r²SCAN gives monoclinic Ba2CdGa2O6 (C2/m) a Ga-site bond length averaged over the 3 nearest neighbours of 1.774 Å.
r²SCAN gives monoclinic ordered La2Ga2Se0.5S0.5 (C2/m) a Ga-site bond length averaged over the 3 nearest neighbours of 2.513 Å.